Calculated properties

Crystal, System, Functional, Remark, Smallest bond length d(Si–O) [Å], Largest bonded Si–O distance [Å], Length of the Si-N bond to the adsorbed species [Å]
"amorphous SiO₂ after drying, with 1.4 free OH/nm² and exposed, strained Si centers", "surface Si atom (bonded to 4 O, and to N of the adsorbate; 1.5 Å below the adsorbate-free surface's top heavy atom) beside intact adsorbed NMe3, coverage 0.69 per nm²", r²SCAN+rVV10, "one small patch, and a learned potential made the glass; the surface is metastable, as it has a lower form", 1.71, 1.75, 1.95